Calculated properties

SnTiBa2O6 (#225), self-trapped hole (STH) | DFT-r2SCAN | E_trap 0.24 eV | energy level above the valence band maximum 0.93 eV | energy cost of the lattice distortion 0.69 eV | hopping barrier 0.05 eV
Al4Sc2Sr6O15 (#5), self-localized electron | DFT-r2SCAN (remark: the carrier may be free) | E_trap 0.50 eV | level position below the CBM 2.21 eV | energy cost of the lattice distortion 1.71 eV
W3Te2Se4 (P-6m2), self-trapped electron | r²SCAN+rVV10 (remark: no self-trapped carrier was found) | E_trap 0.00 eV
AlMgLa3S7 (#173), self-trapped hole (STH) | DFT-r2SCAN (remark: no self-trapped carrier was found) | E_trap 0.00 eV
Ba2VN3 (Cmce), self-trapped electron | DFT-r2SCAN (remark: no self-trapped carrier was found) | E_trap 0.00 eV
HgZnS2 (Cm), self-trapped electron | DFT-r2SCAN (remark: no self-trapped carrier was found) | E_trap 0.00 eV
MgZn4O5 (P3m1), self-trapped electron | DFT-r2SCAN (remark: no self-trapped carrier was found) | E_trap 0.00 eV
benitoite-type SnBaSi3O9, self-localized electron | DFT-r2SCAN | E_trap 0.31 eV | level position below the CBM 2.04 eV | energy cost of the lattice distortion 1.73 eV | hopping barrier 0.31 eV
NbAlBa2O6 (#225), self-localized electron | DFT-r2SCAN | E_trap 0.45 eV | level position below the CBM 1.33 eV | energy cost of the lattice distortion 0.88 eV
Ga2CaO4 (#33), self-localized electron | DFT-r2SCAN (remark: no self-trapped carrier was found) | E_trap 0.00 eV
alpha-La2S3, self-trapped hole (STH) | r²SCAN+rVV10 | E_trap 0.07 eV | energy level above the valence band maximum 0.45 eV | energy cost of the lattice distortion 0.38 eV | hopping barrier 0.03 eV
aragonite CaCO3, self-localized electron | DFT-r2SCAN | E_trap 1.18 eV | level position below the CBM 3.75 eV | energy cost of the lattice distortion 2.57 eV
Bi3LaTe6 (#11), self-trapped hole (STH) | r²SCAN+rVV10 (remark: no self-trapped carrier was found) | E_trap 0.00 eV
SrCaP2 (P-62m), self-trapped hole | r²SCAN+rVV10 (remark: no self-trapped carrier was found) | E_trap 0.00 eV
CaB5O8(OH)·H2O (#14), self-localized electron | r²SCAN+rVV10 | E_trap 1.14 eV | level position below the CBM 4.84 eV | energy cost of the lattice distortion 3.70 eV
MoAl6Cd4O16 (#217), self-localized electron | DFT-r2SCAN (remark: no self-trapped carrier was found) | E_trap 0.00 eV